{"formula": "Ir2Pd2AlAs", "sg": "P4mm", "xc": "PBEsol", "V/N [Å³ per atom]": 15.3}